Computed values

According to r2SCAN+U+rVV10, tetragonal CaCu3O4 (space group No. 123) has an atomic volume of 11.8 Å³ per atom.

According to r2SCAN meta-GGA, hexagonal YMn3B2 (space group No. 191) has a formation enthalpy of -0.32 eV atom⁻¹.

At the r2SCAN meta-GGA level, the (110) surface of FePd6Ag (space group Fm-3m) shows a surface energy σ of 1.62 J m⁻².

At the r2SCAN meta-GGA level, GeV2O5 (space group C2/c) shows an atomic volume of 10.1 Å³ per atom.

At the r2SCAN+rVV10 level, Cu2Mn3Te4 (space group I-42m) shows a calculated density of 5.81 g/cm³ and a cohesive energy per atom of 3.54 eV atom⁻¹.

According to GW (G₀W₀@r2SCAN), Ca2OClF (space group I-4m2) (start: r²SCAN) has a computed VBM–CBM gap of 5.31 eV.

At the optB86b-vdW level, SbBr3Cl6 (space group P-1) shows a formation enthalpy of -0.51 eV atom⁻¹.

According to r2SCAN+rVV10, monoclinic Co3Sn3As4 (space group No. 15) has a formation enthalpy of -0.14 eV atom⁻¹.

At the r2SCAN+rVV10 level, monoclinic Mn2InTiTe5 (space group No. 6) shows an atomic volume of 30.0 Å³ per atom.

At the r2SCAN meta-GGA level, Sc2Ta2N (space group R-3m) shows a calculated density of 9.39 g/cm³, a formation energy with respect to competing phases of 266 meV/atom, a cohesive energy per atom of 6.37 eV atom⁻¹ and a DOS at the Fermi level of 0.92 per eV per atom.

At the r2SCAN+U+rVV10 level, triclinic Co3O2(TeO3) (space group No. 2) shows a maximum local moment m_max of 2.62 Bohr magnetons, a μ0M of 0.08 T and an energetic preference for ferromagnetism over the lowest-lying alternative ordering of -56 meV per magnetic atom.

According to r2SCAN meta-GGA, trigonal K3OsNb2O9 (space group No. 164) has a maximum local moment m_max of 1.15 Bohr magnetons, a μ0M of 0.00 T and an energetic preference for ferromagnetism over the lowest-lying alternative ordering of -182 meV per magnetic atom.

According to HSE06 hybrid DFT, monoclinic lithium trivanadate (space group No. 11) has a computed VBM–CBM gap of 2.99 eV.

According to r2SCAN+rVV10, tetragonal MgPNS2 (space group No. 88) has an atomic volume of 19.0 Å³ per atom.

According to r2SCAN meta-GGA, tetragonal CoFeIn2Th4As2O10 (space group No. 115) has a calculated density of 7.98 g/cm³ and a cohesive energy per atom of 6.39 eV atom⁻¹.

According to DFT (PBEsol), orthorhombic Zr4TaWTc4C5 (space group No. 28) has a modulus of elasticity in shear of 133.8 GPa and an E-modulus of 345 GPa.